Calculations on a (10-10) slab of nitrogen(III) fluoride (NF3) in P63, hexagonal with r²SCAN+rVV10 yield a surface energy of 0.1 J/m^2.

Calculations on LiNbO3 in Pca21 with DFT (r2SCAN) yield a calculated band gap of 3.8 eV. When LiNbO3 (trigonal, R3c) is measured, the band gap is 4.2 eV (single crystal).

Calculations on NbMoO4 in P-421m, tetragonal with hybrid DFT (HSE06) yield a calculated band gap of 1.5 eV.

Calculations on Cs4Fe3AuAl3H18 in R3, rhombohedral with r²SCAN+rVV10 yield a ρ of 4.23 g cm⁻³ and a cohesive energy per atom of 2.81 eV per atom.

With r²SCAN+rVV10, we obtain for K3SnBi2 in Cmcm, orthorhombic a modulus of elasticity in shear of 19 GPa and an elastic modulus of 45 GPa.

With Boltzmann transport at a constant relaxation time (r²SCAN's bands fitted to HSE06's, with spin-orbit coupling), we obtain for arsenic(II) sulfide (As4S4) in I-42m, tetragonal (temperature: 600, bands: hse06, doping: 21) a thermoelectric power for 10²¹ holes/cm³ at 600 K assuming a constant relaxation time of 70 μV/K, a m*_cond (p = 10²¹ cm⁻³, T = 600 K) of 1.35 m₀, a complexity factor N_v*K* for p-type doping of 10²¹ carriers/cm³ at 600 K of 0.8, a peak thermoelectric power factor (PF) for holes at 600 K with a constant relaxation time of 10 fs of 13.7 μW/(cm K²), a p-type PF_max (best axis, 600 K, τ = 10 fs) of 25.8 μW/(cm K²) and a thermoelectric power factor (PF) anisotropy ratio, best/worst axis, with hole doping optimised for the best axis (T = 600 K) of 3.5.

Calculations on BaTa4O6 in P4/mmm, tetragonal with DFT (r2SCAN) yield a formation energy per atom of -2.7 eV per atom.

Calculations on IrAsS in R3m, rhombohedral with DFT (r2SCAN) yield an electronic contribution to the dielectric constant from r2SCAN of 14.35.

With Boltzmann equation in PET-MAD, on a structure that the potential relaxed and DFT didn't, we obtain for CaMgMo3O8 in P63mc, hexagonal (temperature: 300) an average κ_L at 300 K (MLIP, BTE) of 7.76 W/mK, a largest eigenvalue of the κ_l tensor at 300 K (MLIP + BTE) of 10.04 W/mK, a lattice thermal conductivity along the least conductive direction at 300 K (BTE, machine-learned potential) of 3.20 W/mK, a κ_ph anisotropy ratio (max/min, 300 K, MLFF + BTE) of 3.14, a mean lattice contribution to the thermal conductivity at 300 K with all elements monoisotopic (Boltzmann equation, machine-learnt potential) of 7.99 W/mK and a phonon ⟨Γ/ω⟩ at 300 K (MLIP, BTE) of 2.00 %.

Calculations on UOs2 in Fd-3m with DFT (r2SCAN) yield a calculated band gap of 0.0 eV.

Calculations on tungsten semicarbide (W2C) in Pbcn, orthorhombic with DFT (r2SCAN) yield a calculated band gap of 0.0 eV. In experiments on it, the band gap is 0 eV (orthorhombic, metallic, no gap).

With r²SCAN, quasi-harmonic to first order, we obtain for ScInGa2S6 in P31 an average linear CTE at 300 K (r2SCAN) of 9.1 ppm/K, a r2SCAN average linear TEC in the range 300–1000 K of 9.9 ppm/K, an average Grüneisen parameter at 300 K (r2SCAN) of 0.51 and a r2SCAN thermal pressure coefficient at 300 K of 0.79 MPa/K.

With DFT (r2SCAN), we obtain for Be12BC5 in P4/mmm, tetragonal a formation energy per atom of -0.2 eV per atom.

With r²SCAN+rVV10, we obtain for orthorhombic PdS2 in Pbca a ρ of 4.95 g cm⁻³, a signed distance to the hull of all other phases (positive above) of -30 meV per atom and a cohesive energy per atom of 3.88 eV per atom. In experiments on it, the density is 4.71 g/cm³ (orthorhombic).

Calculations on Li15Mg9Pd11AgSn12 in P3m1, trigonal with r²SCAN+rVV10 yield a ρ of 6.29 g cm⁻³, a signed distance to the hull of all other phases (positive above) of 17 meV per atom, a cohesive energy per atom of 3.36 eV per atom and a total density of states (TDOS) at E_F of 0.29 per eV per atom.

Calculations on Mg3Sc4O8 in R-3m, rhombohedral (wavelength: 633, thickness: 10) with r²SCAN, from the optical spectrum yield a free-carrier plasma frequency ω_p of 2.45 eV.

Calculations on Zr6Al3BC7 in R3m, rhombohedral with DFT (r2SCAN) yield a ρ of 5.54 g cm⁻³, a signed distance to the hull of all other phases (positive above) of 84 meV per atom and a cohesive energy per atom of 6.88 eV per atom.

With DFT (r2SCAN), we obtain for the Pb3MoO6(210) surface in Pnma, orthorhombic a surface energy of 0.3 J/m^2.

With linear response in r²SCAN, we obtain for TiNb2C3 in Immm a dimensionless e-ph coupling constant of 0.65.

With rev-vdW-DF2, we obtain for TiMoTeSeS2 in P-3m1, trigonal a V/N of 21 Å^3/atom.

With r²SCAN+rVV10, we obtain for the CsScP2S6(0001) surface in P312, trigonal an E_vac − E_VBM of 4.0 eV.

With DFT (r2SCAN), we obtain for Nb3Ag in Cmmm, orthorhombic a net spin moment of 0.0 Bohr magnetons per atom.

With DFT (r2SCAN), we obtain for the Ta2Ru4ZnSn(11-20) surface in R-3m, rhombohedral a work function of 4.5 eV.

Calculations on CaNiCo2O6 in Cmcm, orthorhombic with r²SCAN+rVV10 yield a V/N of 11 Å^3/atom.

Calculations on BaRe2O8 in Fddd with hybrid DFT (HSE06) yield a calculated E_g (direct) of 5.56 eV.

With hybrid DFT (HSE06), we obtain for BaMg4SnSb2 in R-3m, rhombohedral a calculated E_g (direct) of 1.45 eV, a ρ of 4.14 g cm⁻³ and a signed distance to the hull of all other phases (positive above) of -2 meV per atom.

With hybrid DFT (HSE06), we obtain for InSiPSe in P63mc, hexagonal a N_v*K* (electrons, HSE06) of 15.2, a HSE06 electron effective mass along the lightest direction of 0.26 m₀, a HSE06 conduction-band effective mass in the heavy-mass direction of 2.05 m₀, a minimum same-k energy spacing from the lowest conduction band to the next near the conduction band minimum in HSE06 of 0.00 eV, an assured electron Fermi-surface complexity factor N_v*K* at the HSE06 level of 15.2 and an assured electron density-of-states effective mass (HSE06) of 2.27 m₀.

With r²SCAN+rVV10, we obtain for Ca2PrAs2Br in P-3m1, trigonal (remark: 4f moments left out) a net spin moment of 0.0 Bohr magnetons per atom.

With r²SCAN+rVV10, we obtain for CsKS in F-43m, cubic a formation energy per atom of -1.1 eV per atom.

Calculations on ScCu2Si2 in I4/mmm, tetragonal with DFT (r2SCAN) yield a B_0 of 132 GPa.

With DFT (r2SCAN), we obtain for the Mg6Ga2N(112) surface in P4/mmm, tetragonal a surface energy of 0.9 J/m^2.

With perturbation theory (r²SCAN), we obtain for ordered KNaSnSbI0.5Br0.5 in R3m, rhombohedral (temperature: 600, bands: hse06, carriers: electrons, doping: 19) an ε_∞ (AMSET input) of 7.2.